Simulation summary

## an adatom of Mg on free-standing monolayer 2H-WSe2
rev-vdW-DF2 results
remark: not checked against measurements
binding energy of the free neutral atom to the sheet (positive if bound): 0.27 eV

## an adatom of Na on free-standing monolayer 2H-MoS2
rev-vdW-DF2 results
remark: depends on the cell's size; not checked against measurements
binding energy of the free neutral atom to the sheet (positive if bound): 1.29 eV

## an adatom of Te on free-standing monolayer 2H-WS2
rev-vdW-DF2 results
remark: not checked against measurements
binding energy of the free neutral atom to the sheet (positive if bound): 1.07 eV